DFT-PBEsol predicts that NiCoO2 (space group R-3m) has an atomic volume of 9.3 Å3/atom.

DFT-PBEsol predicts that BaCuRuAs2 (space group I-4m2) has an atomic volume of 20.5 Å3/atom.

DFT-PBE gives CaCo2Ga3Al6 (space group P6/mmm) an atomic volume of 17.4 Å3/atom.

DFT-PBE gives ordered Sc0.5In0.5N (space group P3m1) an atomic volume of 15.1 Å3/atom.

DFT-PBEsol gives CoAgGe2 (space group Pmn21) (pressure: 4.5 GPa) a near-Fermi-level density of states (DOS, window half-width ≈ 0.2 eV) of 0.379 states/eV per atom.

DFT-PBEsol predicts that WAlN2 (space group P3m1) ((0001) biaxial strain, ε = -1.5%) has a theoretical band gap E_g of 0.00 eV.

GFN1-xTB (tight binding) predicts that a sheet of MoSe2 (uniaxial ε = +0.5% along the shortest lattice translation) (remark: without LO-TO splitting) has a maximum zone-center phonon frequency (no LO-TO splitting) of 302 cm^-1.

DFT-PBE predicts that Pb2GeS3 (space group P-3m1) has an atomic volume of 24.6 Å3/atom.

DFT-PBEsol predicts that TaCo2 (space group Fd-3m) has a lowest q = 0 optical phonon frequency ν_opt (minus sign if imaginary) of -63.64 cm^-1.

PET-OMAD-S (machine-learned potential) gives Li8SiGeO8 (space group Amm2) (+0.8% uniaxial strain parallel to [010]) an atomic volume of 9.3 Å3/atom.

DFT-PBE predicts that ordered AlSe0.5S0.5 (space group Pmn21) (+0.5% uniaxial strain parallel to [001]) has a strain energy E_s of 0.069 meV per atom and a uniaxial stress (+ tensile, − compressive) of 0.192 GPa.

DFT-PBEsol gives TaMn3Zn4 (space group Cmmm) ((100) biaxial strain, ε = -0.75%) an atomic volume of 13.4 Å3/atom.

DFT (LDA) gives AlB3N4 (space group Pmm2) a formation energy per atom of -1.28 eV atom⁻¹.

hybrid DFT (HSE06) predicts that GaInAl2O6 (space group P-3m1) has a theoretical band gap E_g of 4.41 eV.

HSE06@PBE predicts that MgCdZn2S4 (space group Amm2) has a theoretical minimum direct energy gap of 3.031 eV.

DFT-PBE gives rock-salt BaTe (+2.4% strain along [001], no Poisson relaxation) a strain energy E_s of 4.763 meV per atom and a uniaxial stress (+ tensile, − compressive) of 1.364 GPa.

DFT-PBEsol gives WRuO4 (space group P-421m) ((001) biaxial strain, ε = +2%) an ε_zz (z normal to the (001) plane) of -1.955 %.

DFT (r2SCAN) gives PbCdH4 (space group P4/mmm) (pressure: 6 GPa) a near-Fermi-level density of states (DOS, window half-width ≈ 0.2 eV) of 0.072 states/eV per atom.

DFT-PBEsol gives LiBiV4O12 (space group P-1) (pressure: 2.5 GPa) (remark: doubtful) a CBM effective mass of 1.95 m₀.

DFT (LDA) gives MgSnO2 (space group P4mm) an atomic volume of 16.4 Å3/atom.

MACE-MPA-0 (machine-learned potential) gives AgInSSe (space group I212121) an atomic volume of 27.2 Å3/atom.

DFT-PBEsol gives ordered Hf0.8Ti0.2O2 (space group C2/m) an atomic volume of 10.3 Å3/atom.

DFT-PBEsol predicts that cubic LaAlO3 (space group Pm-3m) (-2% biaxial strain in the (111) plane) has a CBM effective mass of 0.52 m₀.

DFT-PBEsol predicts that TiWN2 (space group P-6m2) (at 4 GPa) has an atomic volume of 9.5 Å3/atom.